Calculated properties

According to r2SCAN+D3(BJ), a sheet of ordered InSe₀.₇₅S₀.₂₅ (space group #6) (2 layers) has a hole effective mass (harmonic mean over directions) of 4.496 mₑ. According to r²SCAN, CsCaI₃ (space group #167) (remark: doubtful) has a hole effective mass (harmonic mean over directions) of 1.518 mₑ. According to HLE17, Rb₂K₂AuBr₂Cl (space group #10) (remark: doubtful) has a hole effective mass (harmonic mean over directions) of 2.666 mₑ. According to GGA-PBEsol, ordered Rb₀.₅K₀.₅Cl₂ (space group #2) (remark: doubtful) has a hole effective mass (harmonic mean over directions) of 1.033 mₑ. According to GGA-PBEsol, Ge8Se2TeS5 (space group Cm) (remark: doubtful: the gap is so narrow that the bands may be inverted) has a hole effective mass (harmonic mean over directions) of 0.221 mₑ. At the HSE level, Cs2MnBr6 (space group Fm-3m) (remark: doubtful) shows a hole effective mass (harmonic mean over directions) of 1.567 mₑ. According to GLLB-SC, TaNbO₅ (space group #8) has a hole effective mass (harmonic mean over directions) of 1.354 mₑ. At the mTASK level, NbS₂H (space group #160) shows a hole effective mass (harmonic mean over directions) of 0.800 mₑ. According to rev-vdW-DF2, Pt₃PdS₈ (space group #166) (remark: doubtful) has a hole effective mass (harmonic mean over directions) of 1.849 mₑ. At the rVV10 level, a sheet of ordered Hf₀.₅Zr₀.₅SSe (space group #6) (2 layers) shows a hole effective mass (harmonic mean over directions) of 0.218 mₑ. At the rVV10 level, a sheet of CuSO₄ (space group #11) (3 layers) (remark: not the ground state; doubtful) shows a hole effective mass (harmonic mean over directions) of 2.138 mₑ. According to r²SCAN, Ga5P2As2Sb (space group C2) has a hole effective mass (harmonic mean over directions) of 0.176 mₑ, an arithmetic mean of the Voigt and Reuss shear moduli of 48.29 GPa, a Young's modulus (Voigt–Reuss–Hill average) of 118.7 GPa, a Poisson's ratio νH in the Hill approximation of 0.230 and a hardness (Vickers, empirical estimate) of 7.292 GPa. According to r²SCAN, Ba₂Zn₂O₂SeTe (space group #156) has a hole effective mass (harmonic mean over directions) of 0.360 mₑ. At the rSCAN level, Ca₃MgF₈ (space group #221) shows a hole effective mass (harmonic mean over directions) of 2.035 mₑ. At the GLLB-SC level, ordered Sn₀.₈Ge₀.₂S₀.₈Se₁.₂ (space group #8) shows a hole effective mass (harmonic mean over directions) of 0.536 mₑ. According to r2SCAN+rVV10, a sheet of InTaOBr₄ (space group #5) (2 layers) has a hole effective mass (harmonic mean over directions) of 0.442 mₑ. At the r2SCAN+rVV10 level, GaB3N3P (space group P3m1) shows a hole effective mass (harmonic mean over directions) of 0.344 mₑ. According to r²SCAN, Nb3Ni5Sb5 (space group C2) has a hole effective mass (harmonic mean over directions) of 0.926 mₑ. According to r²SCAN, ordered K₂.₅Rb₁.₅ThSe₄ (space group #1) (remark: doubtful) has a hole effective mass (harmonic mean over directions) of 1.525 mₑ. According to DFT-LDA, Rb2H2Te (space group C2/c) (remark: doubtful) has a hole effective mass (harmonic mean over directions) of 2.927 mₑ. At the GGA-PBEsol level, CsClF₆ (space group #166) (remark: doubtful) shows a hole effective mass (harmonic mean over directions) of 6.668 mₑ. At the vdW-DF-cx level, MgAs2 (space group Pna21) shows a hole effective mass (harmonic mean over directions) of 0.807 mₑ. According to mTASK, ordered GaTe₀.₂₅Se₀.₂₅S₀.₅ (space group #6) has a hole effective mass (harmonic mean over directions) of 0.554 mₑ. At the TASK level, Fr2AsOF5 (space group I4mm) (remark: doubtful) shows a hole effective mass (harmonic mean over directions) of 3.655 mₑ. At the r²SCAN level, Cs₃Rb₂CuBiSb (space group #160) (remark: doubtful) shows a hole effective mass (harmonic mean over directions) of 1.164 mₑ. At the r2SCAN+rVV10 level, BaRa₃Te₄ (space group #221) shows a hole effective mass (harmonic mean over directions) of 0.422 mₑ and a formation energy referenced to the Fm3̄m phases of RaTe and BaTe of 5.268 meV per atom. At the GGA-PBEsol level, ordered Al₀.₇₅Ga₁.₂₅NP (space group #1) (remark: doubtful: it relaxed to a cell whose proportions differ from the given one's by over 8%) shows a hole effective mass (harmonic mean over directions) of 0.447 mₑ and a formation energy referenced to the Cm phases of Ga₂NP and Al₂NP of 20.27 meV per atom. According to rVV10, a sheet of MgI₂ (space group #156) (2 layers) has a hole effective mass (harmonic mean over directions) of 0.779 mₑ. According to r²SCAN, ordered Mg₀.₂₅Cd₀.₅Zn₀.₂₅Se (space group #156) has a hole effective mass (harmonic mean over directions) of 0.382 mₑ. At the GAM level, ordered Sb₂SSe₀.₅Te₁.₅ (space group #8) shows a hole effective mass (harmonic mean over directions) of 0.287 mₑ. At the HLE17 level, AgBiF₄ (space group #109) (remark: doubtful) shows a hole effective mass (harmonic mean over directions) of 3.572 mₑ. At the SCAN+rVV10 level, ordered SnSe₀.₂₅S₀.₂₅Te₀.₅ (space group #6) shows a hole effective mass (harmonic mean over directions) of 0.288 mₑ and a formation energy referenced to the Pmc21 phases of Sn₂STe and Sn₂SeTe of 0.977 meV per atom.